Simulation summary

Calculations on a Zn atom (bonded to 4 O; to 5 O without the defect; 2.39 Å from the defect) at an O vacancy holding one H (charge +1; as H on metal; the missing O was bonded to 1 In, 1 Ga and 2 Zn; nearest metals In at 2.0 Å, Zn at 2.3 Å, Zn at 2.4 Å, Ga at 2.7 Å and Zn at 3.5 Å) in amorphous In-Ga-Zn oxide (In:Ga:Zn = 1:1:2) with r2SCAN (remark: such values missed their lab check; a learned potential made the glass; includes a lasting rearrangement of the glass) yield a quadrupole coupling C_Q of ⁶⁷Zn of -21.0 MHz and a field-gradient asymmetry η of 0.31.

With r2SCAN ΔSCF on r2SCAN+rVV10 geometries, we obtain for an F atom (bonded to Si; F-Si 1.59 Å; one of 2 alike) of intact adsorbed SiF4 on β-Si3N4(0001) with 6.0 NH2 and 6.0 NH per nm² (coverage 0.67 per nm²) (remark: its lab check passed, but had no case like this) a core-level F 1s binding energy (from the vacuum level of the adsorbate-free surface, calibrated to one measured line) of 690.47 eV.

With LAK on r2SCAN geometries, we obtain for an O vacancy (charge +1; the missing O was bonded to 3 In and 1 Zn; nearest metals In at 1.8 Å, Zn at 1.9 Å, In at 2.5 Å, In at 2.6 Å and Ga at 3.5 Å) in amorphous InGaZnO<sub>4</sub> (remark: not checked against measurements; a learned potential made the glass; this form is never the stable one in HSE06) a standard deviation of the whole ESR pattern from In, Ga and H hyperfine splittings of 308.5 mT, a standard deviation of the whole ESR pattern from In, Ga and H hyperfine splittings (without the nucleus that adds most) of 5.5 mT and a participation ratio of the spin (as a share of a cell of about 170 atoms) of 0.042.

Calculations on 2H-WS2 (P63/mmc) with As on 2.08% of the S sites (7.7×10²⁰ cm⁻³) (bulk layered crystal, periodic array of neutral dopants, at the undoped r2SCAN+rVV10 lattice, no spin-orbit coupling) with LAK on r2SCAN+rVV10 geometries (remark: not checked against measurements) yield a Fermi level below the valence band edge (undoped host with as many holes in rigid bands) of 0.437 eV and a density of states at the Fermi level (undoped host with as many holes in rigid bands) of 3e+21 per eV per cm³.

With LC-ωPBE-D3(BJ)/SMD//B3LYP-D4, we obtain for the aqueous cleavage of the Si-Si bond of Si(AsH2)(SiH3)(OH)-SiH3 (a cluster model of silicon with arsenic) by HF2⁻ (explicit solvation by 3 further H2O, 1 mol dm⁻³ etchant, by an associative mechanism) (remark: this method missed its lab check) a Gibbs energy barrier at 25 °C (largest rise from the reactants or any minimum reached first) of 93.2 kJ/mol and a log10 of the Eyring rate per bond in s⁻¹ (25 °C, 1 mol/L of etchant) of -3.5.

Calculations on aqueous [Ni(C3H3NS)(H2O)5]²⁺ (octahedral, triplet, ligand bound by 1 ring N; ligand, in any protonation state: thiazole) with ωB97M-V/SMD//B3LYP-D4 with 12 explicit outer waters yield a total intrinsic atomic orbital charge on the outer waters of 0.50 e.

Calculations on bismuth substituting for silicon (BiSi) in α-quartz O<sub>2</sub>Si in No. 154 (N↑ − N↓ equivalent to 0 μB at q = +1 and 1 μB at q = 0) with r2SCAN (remark: this method missed its lab check) yield a transition level above valence band (+1/0) of 1.23 eV and a transition level below conduction band (+1/0) of 5.38 eV.

Calculations on an adlayer of iPr-amd on Al/Ni-terminated NiAl(110) (1.64 nm² cell, iPr-amd: N,N'-diisopropylacetamidinate) with optB88-vdW//rev-vdW-DF2 (remark: not checked against measurements; a forced packing, past saturation) yield a mean formation energy per adsorbate (2.4 per nm², against CH4(g), NH3(g) and H2(g)) of 6.29 eV.

With r2SCAN, we obtain for an O atom (bonded to 1 In, 1 Ga and 1 Zn; 3.53 Å from the defect) at an O vacancy holding one H (charge -1; as H on metal; the missing O was bonded to 2 In and 1 Ga; nearest metals Ga at 1.8 Å, In at 2.2 Å, In at 2.2 Å, Ga at 3.4 Å and In at 3.5 Å) in non-crystalline In–Ga–Zn oxide with [In]:[Ga]:[Zn] = 2:3:1 (remark: not checked against measurements; a learned potential made the glass; it may ionize in a larger cell; metals trap two of the electrons, and in HSE06 such forms are almost never as stable as charge +1; includes a lasting rearrangement of the glass; without the cell's charged background, about 0.2 eV higher per unit of positive charge; with the core hole its sign may differ) an initial-state O 1s binding-energy shift (relative to its element's mean in the defect-free film) of 0.10 eV and an initial-state O 1s binding-energy shift (relative to the same atom without the defect) of 0.35 eV.

With PBE0-D3(BJ)/SMD//B3LYP-D4, we obtain for the aqueous cleavage of the Si-H bond of SiH(SiH3)2-H (a cluster model of silicon) by OH⁻ (no further explicit waters, etchant at 1 mol/L, associative path) (remark: this method missed its lab check; with so few waters the separated reactants lie too high, so the etchant seems too reactive) a Gibbs energy of the reactant complex relative to the separated reactants (25 °C) of 19.3 kJ/mol, a Gibbs energy of the first transition state relative to the separated reactants (Si-O forms, 25 °C) of 31.0 kJ/mol, a Gibbs energy of the intermediate relative to the separated reactants (adduct, 25 °C) of -19.1 kJ/mol, a Gibbs energy of the second transition state relative to the separated reactants (Si-H breaks and H transfer, 25 °C) of 21.2 kJ/mol and a Gibbs energy of the product complex relative to the separated reactants (25 °C) of -70.3 kJ/mol.

Calculations on an In atom (bonded to 6 O at 2.04 to 2.36 Å) in amorphous ternary oxide containing indium and gallium in a mole ratio of 3 to 1 (pristine structure from quench run 1) with HSE06 on r2SCAN geometries (remark: such values missed their lab check, which had only other elements; a learned potential made the glass) yield a quadrupole coupling C_Q of ¹¹⁵In of -337 MHz.

Calculations on a 4-layer stack of GaSe in AbbA BccB CaaC AbbA stacking (stacking listed bottom to top, anions in uppercase) with LDA (remark: not checked against measurements) yield a lattice constant (fixed at the lone layer's) of 3.706 Å, an electrostatic potential step (vacuum above minus below) of -91.0 mV and an out-of-plane 2D polarization (positive upward) of -0.806 pC/m.

Calculations on the second intermediate in the aqueous cleavage of the Ge-Ge bond of GeH2(OH)-GeH3 (a cluster model of germanium) by OH⁻ (3 further explicit waters, etchant at 1 mol/L, associative path; at this point: with the bond broken and a new group on the center) with ωB97M-V/SMD//B3LYP-D4 yield an intrinsic atomic orbital charge on the central Ge of 1.16 e and an intrinsic atomic orbital charge on the leaving Ge of -0.39 e.

Calculations on the F_O defect in a-In-Ga-Zn-O with a cation ratio of In:Ga:Zn = 2:1:3 (at an O site originally bonded to Ga at 1.84 Å, Zn at 2.00 Å, Ga at 2.15 Å, In at 2.18 Å) with HISS (remark: a learned potential made the glass; not checked against measurements; one site in one model) yield a transition level below conduction band (+1/-1) of -0.29 eV.

Calculations on Al on La's site in hexagonal La2O3 in P-3m1 (charge 0, atom: O with 1 Al at 1.79 Å and 3 La at 2.54 to 2.65 Å, 1.8 Å from the defect) with r2SCAN ΔSCF (remark: such values missed their lab check) yield a core-level O 1s binding-energy shift (relative to the same site in the perfect crystal) of 0.38 eV, a core-level O 1s binding-energy shift (relative to the mean over O's sites in the perfect crystal) of 0.52 eV, an initial-state part of the O 1s shift (relative to the same site in the perfect crystal) of 0.07 eV and a final-state (screening) part of the O 1s shift (relative to the same site in the perfect crystal) of 0.31 eV.

With rev-vdW-DF2, we obtain for SiH<sub>3</sub>Cl(ads) on Si-terminated MoSi<sub>2</sub>(112), tetragonal phase a zero-point energy change on adsorption of 0.02 eV, a net Bader charge on the adsorbate of -0.02 e, a work function change on adsorption (one adsorbate per 1.24 nm²) of -0.19 eV and a highest harmonic wavenumber of the adsorbate of 2195 cm-1.

With PBEsol, we obtain for tetragonal (P42/nmc) ZrO2 with Y on 6.25% of the cation sites and Nb on 6.25% of the cation sites (clamped to the polar phase's (001) plane at 0% biaxial strain, in its own lowest orientation, one quasi-random Zr28Y2Nb2O64 cell) (remark: not checked against measurements) a mean optical permittivity of 5.55.

Calculations on gaseous PbCl4⁻ (doublet, anion of: lead tetrachloride) with ωB97X-D3(BJ) yield a zero-point energy of 0.082 eV, a lowest harmonic wavenumber of 44 cm-1 and a highest harmonic wavenumber of 275 cm-1.

With r2SCAN+rVV10, we obtain for one H2 molecule in amorphous carbon-doped silicon oxide (SiCOH) with a methyl/Si molar ratio of one third (represented by Si<sub>30</sub>C<sub>10</sub>O<sub>55</sub>H<sub>30</sub>) (single-cell bottleneck, center-to-nearest-atom distance 2.01 Å in the pristine glass, closest gas–glass approach 2.19 Å between H and H) (remark: the glass is a bond-switching model) a length of the hop over the barrier of 6.2 Å, a largest net move of an atom of the glass in the hop over the barrier of 0.1 Å, a barrier of that single hop from its shallower side (at coarser settings) of 0.13 eV and a barrier of that single hop from its deeper side (at coarser settings) of 0.14 eV.

Calculations on wurtzite Al0.75Sc0.25N with O on 6.25% of the anion sites and compensating vacancies on 2.08% of the cation sites ((0001) film at +3% biaxial strain, one quasi-random Al35Sc12N45O3 cell) with r2SCAN+rVV10 yield a mean Born effective charge of O (perpendicular to c) of -2.07 e and a mean Born effective charge of O (along c) of -2.91 e.

Calculations on Ir(CH<sub>3</sub>NC(CH<sub>3</sub>)NCH<sub>2</sub>)(CO)<sub>2</sub> adsorbed on IrAl(110) terminated by both Al and Ir atoms with RPBE//rev-vdW-DF2 (remark: the same calculation in rev-vdW-DF2 missed its lab check) yield a formation energy (against Ir(s), CH4(g), NH3(g), H2O(g) and H2(g)) of 9.13 eV.

With HSE06, we obtain for a tungsten interstitial (W<sub>i</sub>) in wurtzite AlN (remark: a lower state may be missing; this method missed its lab check on levels) a zero phonon line (hole capture at charge +1) of 2.96 eV, a relaxation energy (hole capture at charge +1) of 0.62 eV, a mean phonon energy (hole capture at charge +1) of 87 meV, a lower bound on the Huang Rhys factor (hole capture at charge +1) of 7.1, a classical barrier to nonradiative capture (hole capture at charge +1) of 2.22 eV and an emission peak if radiative (hole capture at charge +1) of 2.34 eV.

With r2SCAN, we obtain for rs-Al<sub>0.67</sub>Sc<sub>0.33</sub>N doped with 18.8 cat.% Zn and compensated by V_N on 6.25% of the N sites (σ = 0, single SQS configuration, Al<sub>23</sub>Sc<sub>16</sub>Zn<sub>9</sub>N<sub>45</sub>) (remark: the same calculation in HSE06 missed its lab check) a computed band gap (counting any defect levels) of 1.25 eV.

With r2SCAN + SOC + Boltzmann transport with a constant relaxation time, we obtain for SiTa<sub>2</sub> in No. 140 (r²SCAN geometry) (remark: the same calculation in r2SCAN missed its lab check on Hall coefficients for a constant mean free path) an ordinary weak-field Hall coefficient at 295 K (negative if electron-like) (field along a) of -6.23 ×10⁻¹⁰ m³/C, an ordinary weak-field Hall coefficient at 295 K (negative if electron-like) (field along c) of -17.6 ×10⁻¹⁰ m³/C and an ordinary weak-field Hall coefficient at 295 K (negative if electron-like) (averaged over directions) of -10.0 ×10⁻¹⁰ m³/C.